{"formula": "a-HfO2/crystalline NbTc interface, interfacial oxygen 7 nm⁻²", "xc": "r2SCAN meta-GGA", "remark": "a learned potential made the glass", "work function of the separated electrode [eV]": 5.029, "unrelaxed work of separation [J/m^2]": 3.305}
{"formula": "a-HfSiO4/crystalline IrTa interface", "xc": "r2SCAN meta-GGA", "remark": "a learned potential made the glass", "work function of the separated electrode [eV]": 4.507, "unrelaxed work of separation [J/m^2]": 2.637}
{"formula": "a-Al2O3/Ni3Mo interface", "xc": "r2SCAN meta-GGA", "remark": "a learned potential made the glass", "work function of the separated electrode [eV]": 4.437, "unrelaxed work of separation [J/m^2]": 1.521}
{"formula": "a-HfSiO4/crystalline Nb3ScN4 interface, interfacial oxygen 2 nm⁻²", "xc": "r2SCAN meta-GGA", "remark": "a learned potential made the glass", "work function of the separated electrode [eV]": 4.610, "unrelaxed work of separation [J/m^2]": 2.423}
{"formula": "crystalline Nb3TiN4 on amorphous HfSiO4 with 7 O/nm² between them", "xc": "r2SCAN meta-GGA", "remark": "a learned potential made the glass", "work function of the separated electrode [eV]": 6.005}
{"formula": "a-Al2O3/crystalline NbZrN2 interface, interfacial oxygen 7 nm⁻²", "xc": "r2SCAN meta-GGA", "remark": "a learned potential made the glass", "work function of the separated electrode [eV]": 5.333}
{"formula": "a-HfSiO4/Be3Bi interface", "xc": "r2SCAN meta-GGA", "remark": "a learned potential made the glass", "work function of the separated electrode [eV]": 3.966, "unrelaxed work of separation [J/m^2]": 1.047}
{"formula": "a-ZrO2/largely disordered NbPt interface, interfacial oxygen 4.5 nm⁻²", "xc": "r2SCAN meta-GGA", "remark": "a learned potential made the glass", "work function of the separated electrode [eV]": 4.955}
{"formula": "a-HfO2/largely disordered Ba3Nb interface, interfacial oxygen 4.5 nm⁻²", "xc": "r2SCAN meta-GGA", "remark": "a learned potential made the glass", "work function of the separated electrode [eV]": 2.651}
{"formula": "crystalline NbVN2 on amorphous HfO2", "xc": "r2SCAN meta-GGA", "remark": "a learned potential made the glass", "work function of the separated electrode [eV]": 3.109, "unrelaxed work of separation [J/m^2]": 1.944}
{"formula": "crystalline Ta3MoN4 on amorphous ZrO2 with 2 O/nm² between them", "xc": "r2SCAN meta-GGA", "remark": "a learned potential made the glass", "work function of the separated electrode [eV]": 5.993, "unrelaxed work of separation [J/m^2]": 2.441}
{"formula": "a-ZrO2/largely disordered Al interface, interfacial oxygen 4.5 nm⁻²", "xc": "r2SCAN meta-GGA", "remark": "a learned potential made the glass", "work function of the separated electrode [eV]": 4.433}
{"formula": "a-Al2O3/crystalline Ta3ScC4 interface, interfacial oxygen 2 nm⁻²", "xc": "r2SCAN meta-GGA", "remark": "a learned potential made the glass", "work function of the separated electrode [eV]": 5.385, "unrelaxed work of separation [J/m^2]": 2.747}
{"formula": "a-ZrO2/crystalline NiRe interface, interfacial oxygen 7 nm⁻²", "xc": "r2SCAN meta-GGA", "remark": "a learned potential made the glass", "work function of the separated electrode [eV]": 6.098, "unrelaxed work of separation [J/m^2]": 2.722}
{"formula": "a-HfO2/crystalline AgNi interface, interfacial oxygen 2 nm⁻²", "xc": "r2SCAN meta-GGA", "remark": "a learned potential made the glass", "work function of the separated electrode [eV]": 5.146, "unrelaxed work of separation [J/m^2]": 1.850}
{"formula": "a-HfO2/crystalline PtRu interface", "xc": "r2SCAN meta-GGA", "remark": "a learned potential made the glass", "work function of the separated electrode [eV]": 5.314, "unrelaxed work of separation [J/m^2]": 1.465}
{"formula": "crystalline OsTa on amorphous Al2O3 with 2 O/nm² between them", "xc": "r2SCAN meta-GGA", "remark": "a learned potential made the glass", "work function of the separated electrode [eV]": 4.746, "unrelaxed work of separation [J/m^2]": 3.054}
{"formula": "a-HfO2/AlCa interface", "xc": "r2SCAN meta-GGA", "remark": "a learned potential made the glass", "work function of the separated electrode [eV]": 2.845, "unrelaxed work of separation [J/m^2]": 2.596}
{"formula": "crystalline Ir3Ru on amorphous ZrO2", "xc": "r2SCAN meta-GGA", "remark": "a learned potential made the glass", "work function of the separated electrode [eV]": 5.346, "unrelaxed work of separation [J/m^2]": 1.537}
{"formula": "largely disordered HfPt on amorphous Al2O3 with 4.5 O/nm² between them", "xc": "r2SCAN meta-GGA", "remark": "a learned potential made the glass", "work function of the separated electrode [eV]": 4.254}
{"formula": "a-HfSiO4/largely disordered Sr interface, interfacial oxygen 7 nm⁻²", "xc": "r2SCAN meta-GGA", "remark": "a learned potential made the glass", "work function of the separated electrode [eV]": 2.699}
{"formula": "a-HfO2/Cu3Co interface", "xc": "r2SCAN meta-GGA", "remark": "a learned potential made the glass", "work function of the separated electrode [eV]": 4.265, "unrelaxed work of separation [J/m^2]": 1.390}
{"formula": "a-HfSiO4/Sr3Ba interface", "xc": "r2SCAN meta-GGA", "remark": "a learned potential made the glass", "work function of the separated electrode [eV]": 2.482}
{"formula": "a-Al2O3/ScZn interface", "xc": "r2SCAN meta-GGA", "remark": "a learned potential made the glass", "work function of the separated electrode [eV]": 3.140, "unrelaxed work of separation [J/m^2]": 3.349}